Computed values

Crystal & Space group & Case & Functional & Remark & Result \\
\hline
wurtzite gallium nitride & P6₃mc, no. 186 & Ca_Ga–Mn_Ga complex, net magnetization 2 μB (q = +1), 3 μB (q = 0) & HSE06 + one-dimensional multiphonon theory & from an extrapolated curve; other routes probably dominate; such values missed their lab check badly, and real capture can be far faster & direct multiphonon capture cross-section at 300 K (electron capture at charge +1) 3.7e-24 cm²; direct multiphonon capture cross-section at 150 K (electron capture at charge +1) 1.4e-24 cm²; direct multiphonon capture cross-section at 450 K (electron capture at charge +1) 1.9e-23 cm²; direct multiphonon capture coefficient at 300 K (electron capture at charge +1) 9.7e-17 cm³/s; activation energy of the capture cross-section near 300 K (electron capture at charge +1) 0.08 eV \\
orthorhombic dinickel silicide & Pnma, no. 62 & K_Ni defect, lowest-energy inequivalent site & r2SCAN meta-GGA & - & Bader charge of K 0.50 e; magnetic moment of K 0 μB; relaxation volume 18.2 Å³; shortest K-Si distance 2.63 Å; shortest K-Ni distance 2.65 Å \\
galena (lead sulfide) & Fm3̄m, no. 225 & Wᵢ defect & r²SCAN+rVV10 & the spin is unsure; a lower state may be missing; this charge state isn't settled & local moment on the W atom (charge +5, in its PAW sphere) 0.72 μB; local moment on the W atom (charge +4, in its PAW sphere) 1.38 μB \\
cubic platinum & Fm3̄m, no. 225 & close-packed A-step edge (square microfacet) on the (111) face, non-reconstructed (112) vicinal slab, 1 ML step height, 6.4 Å terrace width & r²SCAN+rVV10 on rescaled PBEsol geometries & such dipoles came out smaller than the few measured ones & step dipole moment per period (positive if it lowers the work function) 0.072 D \\
Ga-site vacancy with H added, near the interface of Al₂O₃ on In₀.₅Ga₀.₅As(001) terminated by As & - & in the In₀.₅Ga₀.₅As, 5.4 Å away from interface 1 with Al₂O₃, top (001) face, arsenic termination & r2SCAN meta-GGA & one site in one model; the defect moves or rebonds away from this site; not checked against measurements & binding energy (positive if bound) relative to a free H atom (Fermi level at the VBM of In0.5Ga0.5As) 2.08 eV; binding energy (positive if bound) relative to a free H atom (Fermi level at mid-gap of In0.5Ga0.5As) 2.29 eV; binding energy (positive if bound) relative to a free H atom (Fermi level at the CBM of In0.5Ga0.5As) 2.57 eV \\
aqueous cleavage of the Si-C bond of Si(OH)F₂-CH₂SiH₃ (a cluster model of SiC or SiCO) by two HF molecules & - & associative reaction path, 1 M etchant as a preformed complex, 3 added explicit waters & B3LYP-D4/C-PCM & this method missed its lab check; B3LYP-D4 and ωB97M-V disagree, so the saddle may be misplaced & Gibbs energy rise at 25 °C (between the two points that set ωB97M-V's barrier) 166.8 kJ/mol \\
non-crystalline Ta₃N₅ & - & one He atom, at one cell's bottleneck, in a ring of 4 Ta and 4 N atoms, centred 1.82 Å from the nearest atom of the undisturbed glass, closest contact He to N 2.04 Å & transition-state theory on r²SCAN+rVV10 & not checked against measurements; a learned potential made the glass; uncertain by an order of magnitude or more; a real film may be far more permeable & log10 of the permeability in mol/(m s Pa) (that cell's, dilute gas, 25 °C) -43.7; log10 of the permeability in mol/(m s Pa) (that cell's, dilute gas, 200 °C) -32.5; log10 of the permeability in mol/(m s Pa) (that cell's, dilute gas, 400 °C) -26.8 \\
HfO₂:La (Pca2₁, 6.25% cation-site substitution, 1.56% of O sites vacant for charge balance) & - & (001) film under 0% biaxial strain, one quasirandom Hf₃₀La₂O₆₃ supercell, lowest of the unconstrained polarization-reversal paths found, 32 f.u. reversed & r²SCAN+rVV10 & not checked against measurements & switching barrier 38.2 meV per formula unit \\
the gas-phase abstraction Cu(Me-amd) + O → Cu(CH3NC(CH3)NCH2) + OH & - & Me-amd: N,N'-dimethylacetamidinate & PW6B95-D3(BJ)//ωB97X-D3(BJ) & the same calculation in ωB97M-V missed its lab check on transition metals' reaction enthalpies & reaction enthalpy at 298 K -105.1 kJ/mol \\
single Pd atom adsorbed on clean ZrN(100) & - & - & rev-vdW-DF2 & the same calculation in r2SCAN+rVV10 missed its lab check on barriers; the program warned about an electronic state & hopping diffusion barrier in the easiest direction 0.153 eV \\
tetragonal tungsten disilicide & I4/mmm, no. 139 & Fe_W defect & PBEsol on r²SCAN geometries & not checked against measurements; may not be converged with the cell's size & solution energy (against bulk Fe and bulk W) 0.97 eV \\
Ag & Fm-3m & free-standing 1.19 nm thick (111) film, 5 atomic layers, with 6.9 H atoms/nm² adsorbed in an ordered layer on the top face & PBEsol on rescaled r²SCAN geometries & - & density of states at the Fermi level (per atom of the conductor) 0.277 states/(eV atom) \\
Si₃N₄ (amorphous, surface NH₂: 4.3 nm⁻², surface NH: 4.3 nm⁻²) & - & band of the antisymmetric C-H stretch of CH3 bonded to N (the highest in wavenumber of 3 such; 2 modes per cell) at the reacting site after the step N-H* + Hf(NMe2)4 → N-Hf(NMe2)3* + HNMe2, supercell cross-section 1.2 nm² & DFT (PBEsol) & such values missed their lab check in r2SCAN+rVV10; one small patch, and a learned potential made the glass; the product may have lower forms & harmonic wavenumber (intensity-weighted mean) 3022 cm-1 \\
a single Mn adatom on monolayer WS2 under 3% of biaxial tension & - & - & transition-state theory on r²SCAN+rVV10 & this method missed its lab check on barriers; may depend on the cell and k-mesh; functionals disagree on its spin & rate per path of hopping in the easiest direction (25 °C) 8.2e+07 s⁻¹; rate per path of hopping in the easiest direction (100 °C) 6.8e+08 s⁻¹; rate per path of hopping in the easiest direction (250 °C) 7.5e+09 s⁻¹; rate per path of hopping in the easiest direction (400 °C) 2.8e+10 s⁻¹ \\
hexagonal lanthanum oxide & P3̄m1, no. 164 & Si_La defect, net magnetization 1 μB (q = 0), 0 μB (q = -1), metastable geometry for q = -1 & HSE06 hybrid DFT & one charge is never the lowest (negative U); depends on the cell's size; from an extrapolated curve; such barriers missed their lab check, and real ones can be far lower & classical capture barrier from the configuration-coordinate curves (electron capture at charge 0) 0.04 eV; Marcus capture barrier (electron capture at charge 0) 0.04 eV \\
(001)-oriented polar orthorhombic Hf₀.₅Zr₀.₅O₂ (space group Pca2_1) between short-circuited (110)-oriented tungsten electrodes & - & 8 cation planes thick, ordered alloy, bcc W strained to fit the film, abrupt single-domain model, polarization counted from cubic fluorite, with V in place of all the outermost cations and 1/2 O added for each outermost cation at its top interface, polarized toward the top interface, planes counted from the interface that the polarization points away from & r²SCAN+rVV10 & not checked against measurements & density of states at the Fermi level in cation plane 7 0.029 per eV per cation; density of states at the Fermi level in cation plane 8 1.7 per eV per cation \\
Cl at the Σ3 (112)[1-10] symmetric tilt grain boundary (coherent twin) in bcc W & - & substituting for W, 8.13 solute atoms per nm² & r²SCAN + Landauer transport & this method missed its lab check on pure metals' clean boundaries; the solute changed the boundary's structure; may not be converged & specific resistance added to the clean boundary's 1.15 fΩ m²; specific resistance 2.14 fΩ m²; mean electron reflection probability 64.2 %; Landauer conductance per area 0.2999 ×10¹⁵ S/m² \\
amorphous oxide with a metal composition of In:Ga:Zn = 1:3:6 & - & Zn atom (bonded to 4 O; 2.70 Å from the defect) at interstitial H (charge -1; as a hydroxyl; nearest metals Zn at 2.3 Å, Zn at 2.3 Å, Zn at 2.6 Å, Zn at 2.7 Å and In at 2.8 Å) & r2SCAN meta-GGA & not checked against measurements; a learned potential made the glass; metals trap two of the electrons, and in HSE06 such forms are almost never as stable as charge +1; without the cell's charged background, about 0.2 eV higher per unit of positive charge; with the core hole its sign may differ & initial-state Zn 1s binding-energy shift (relative to its element's mean in the defect-free film) 0.24 eV; initial-state Zn 1s binding-energy shift (relative to the same atom without the defect) 0.02 eV \\
a single N adatom on Re(0001) & - & - & r²SCAN+rVV10 & - & distance to the nearest Re atom (at its lowest site) 1.95 Å; height above the clean surface's outermost atom (at its lowest site) 1.13 Å; Bader charge (at its lowest site) -1.17 e; magnitude of its Hirshfeld spin moment (at its lowest site) 0.00 μB; energy in the hcp hollow less that in the fcc hollow -0.195 eV \\
periclase (magnesium oxide) & - & Tc_Mg defect, charge -1, atom: O with 5 Mg at 1.98 to 2.08 Å and 1 Tc at 2.25 Å, 2.2 Å from the defect & HSE06 ΔSCF on r²SCAN geometries & such values missed their lab check & core-level O 1s binding-energy shift (relative to the perfect crystal) -0.59 eV \\
WSe2 & - & recoiling Se atom, 2H polytype, bonded to 3 W, 150-atom cell at 0 K, at r2SCAN+rVV10's lattice, kicked about 3° off [0001], 47° from pointing at a bonded neighbour, on a line that passes 0.2 Å from the Se atom 3.3 Å ahead & r²SCAN molecular dynamics & not checked against measurements; from the kinematics of one head-on collision with a free atom & minimum H ion energy to give the threshold recoil (for any lasting damage) 824 eV; minimum He ion energy to give the threshold recoil (for any lasting damage) 223 eV; minimum B ion energy to give the threshold recoil (for any lasting damage) 96.8 eV; minimum F ion energy to give the threshold recoil (for any lasting damage) 65.6 eV; minimum Ar ion energy to give the threshold recoil (for any lasting damage) 45.9 eV; minimum As ion energy to give the threshold recoil (for any lasting damage) 41.0 eV \\
tetragonal titanium aluminide & P4/mmm, no. 123 & substrate-free layer, 1.85 nm thick, parallel to the (111) plane, 8 atomic layers thick, transport along [112̄] at 300 K, indices refer to the four-atom unit cell & RPBE on rescaled r²SCAN geometries & not checked against measurements; a lower magnetic state may have been missed; functionals differ widely on its moments & ballistic conductance per width (Fermi level shifted by -0.2 eV) 12.1 G₀/nm; ballistic conductance per width (Fermi level shifted by -0.1 eV) 12.0 G₀/nm; ballistic conductance per width (Fermi level shifted by +0.1 eV) 10.8 G₀/nm; ballistic conductance per width (Fermi level shifted by +0.2 eV) 11.3 G₀/nm \\
α-AlF3(01-12) at its fivefold site & - & reaction Al(OH)* + 2 F* → Al vacancy + AlF2(OH)(g) at a top Al atom (originally bonded to 5 F), 1.92 nm² cell & RPBE//r²SCAN+rVV10 & not checked against measurements & desorption energy of the etch product 3.52 eV \\
single cobalt adatom on rhodium (111) subjected to 3% in-plane biaxial compression & - & - & DFT (PBEsol) & not checked against measurements & hopping diffusion barrier in the easiest direction 0.140 eV \\
non-crystalline WO₃ & - & reaction W-O + HCl → W-Cl + H-O of one molecule with one W-O bond, scission of a representative 1.81 Å bond, with 4 O around the attacked tungsten and 2 W subtending 124° at the leaving oxygen & rev-vdW-DF2 on r²SCAN+rVV10 geometries & barely checked against measurements; a learned potential made the glass; its cells are open ones, with large voids; probably about 0.2 eV too low, to judge by coupled cluster on molecules; the search is unsure in glasses with a metal; the attacked bond doesn't fully break & transition-state energy (relative to the free gas and the empty glass) 0.60 eV; activation barrier (from the molecule's lowest state beside the bond) 1.08 eV \\
ordered Hf₀.₅Zr₀.₅O₂ & Pc, no. 7 & Y_Zr defect, net magnetization 2 μB (q = +1), 1 μB (q = 0) & DD-r²SCAN & the same atoms are lower as another defect & mass-weighted displacement ΔQ between the charge states (+1/0) 2.90 amu^½ Å; largest displacement of an atom between the charge states (+1/0) 0.18 Å \\
α-cristobalite SiO₂(101) slab with single (Q3) silanols at a coverage of 4.9 nm⁻² & - & C atom (bonded to 3 H and C; one of 2 alike) of intact adsorbed InMe2(OiPr), adsorbate coverage of 0.61 per nm² & r²SCAN+rVV10 & at best metastable, as a reacted form is lower & bond length C-H 1.09 Å; bond length C-C 1.52 Å; height above the adsorbate-free surface's top heavy atom 2.1 Å \\
H_i in a-In-Si-Zn-O (In:Si:Zn = 3:1:2) & - & - & HSE06 (relaxed in HSE06) & a learned potential made the glass; not checked against measurements; some of its traps are shallow in r2SCAN, and may ionise in a larger cell & standard deviation over sites of the energy as a hydroxyl beside two trapped electrons less that as a hydride (charge -1) 0.36 eV \\
amorphous oxide with a metal composition of In:Ga:Zn = 3:1:1 & - & O atom (bonded to 2 In and 1 Ga; 2.72 Å from the defect) at an O vacancy with one H 2.8 Å away (charge -1; as H on metal; the missing O was bonded to 3 In and 1 Ga; the metals nearest to the vacant site are Ga at 1.4 Å, In at 2.0 Å, In at 2.5 Å, In at 3.6 Å and Ga at 3.9 Å) & LAK on r²SCAN geometries & such values missed their lab check; a learned potential made the glass; metals trap two of the electrons, and in HSE06 such forms are almost never as stable as charge +1 & quadrupole coupling C_Q of ¹⁷O 3.53 MHz \\
Ni(Me-amd)2 adsorbed on Al/Ni-terminated NiAl(110) precovered with 5.5 C2H5 per nm² & - & 1.64 nm² cell, Me-amd: N,N'-dimethylacetamidinate & RPBE//rev-vdW-DF2 & the same calculation in rev-vdW-DF2 missed its lab check on clean surfaces; the layer rearranges into a lower form than its reference; it binds differently on the clean surface & change in adsorption energy from the clean surface (positive if weaker) 1.43 eV \\
[CuF(H₂O)₅]²⁺/[CuF(H₂O)₅]⁺ redox pair in water & - & - & ωB97M-V/C-PCM//B3LYP-D4 with no outer waters and a literature proton hydration energy & the same calculation in ωB97M-V/SMD missed its lab check & standard reduction potential vs SHE 3.84 V \\
HfO₂(001) (monoclinic, aminated, 3.8 bridging NH₂ + 3.8 bridging OH per nm²) & - & C atom (in C8H25N4Sn; bonded to 3 H and N; 1.8 Å above the adsorbate-free surface's top heavy atom; one of 2 alike) of reacted Sn(NMe2)4 (turned into C8H25N4Sn (with H from the slab, on Hf and N)), adsorbate coverage of 0.95 per nm² & r²SCAN on r²SCAN+rVV10 geometries & the surface is metastable, as it has a lower form; other products may be lower & Bader charge of C (ground state) 0.32 e; Bader charge of C (with the core hole, counting its charge) -0.83 e; adsorbate's gain of Bader electrons with the core hole (which overstates the charge transfer) 0.13; range of the initial-state C 1s shifts over the like atoms (highest less lowest) 0.05 eV \\